Compound & Space group & Method & Result \\
\hline
rhombohedral Rb$_{2}$SnTeO$_{6}$ & R3, rhombohedral & GGA-PBEsol & Hill-averaged shear modulus G$_{H}$ 30.58 GPa; Young's modulus (Voigt–Reuss–Hill average) 78.74 GPa; elastic tensor component C$_{11}$ 151.4 GPa; elastic tensor component C$_{12}$ 74.52 GPa; elastic tensor component C$_{13}$ 24.08 GPa \\
tetragonal Ag$_{2}$HgGeTe$_{4}$ & I$\bar{4}$, tetragonal & GGA-PBEsol & Hill-averaged shear modulus G$_{H}$ 14.57 GPa; Young's modulus (Voigt–Reuss–Hill average) 39.61 GPa; elastic tensor component C$_{11}$ 59.24 GPa; elastic tensor component C$_{12}$ 40.56 GPa; elastic tensor component C$_{13}$ 41.42 GPa; elastic tensor component C$_{33}$ 57.42 GPa \\
MgHg2BeTe4 & P-4m2 & PET-OMat-S (machine-learned potential) & Hill-averaged shear modulus G$_{H}$ 16.32 GPa; Young's modulus (Voigt–Reuss–Hill average) 42.91 GPa; elastic tensor component C$_{11}$ 62.25 GPa; elastic tensor component C$_{12}$ 20.00 GPa; elastic tensor component C$_{13}$ 32.10 GPa; elastic tensor component C$_{33}$ 54.51 GPa \\
SrCuGa & P4/nmm & MACE-MPA-0 (machine-learned potential) & Hill-averaged shear modulus G$_{H}$ 11.96 GPa; Young's modulus (Voigt–Reuss–Hill average) 29.56 GPa; elastic tensor component C$_{11}$ 68.77 GPa; elastic tensor component C$_{12}$ 6.22 GPa; elastic tensor component C$_{13}$ 11.42 GPa; elastic tensor component C$_{33}$ 14.22 GPa \\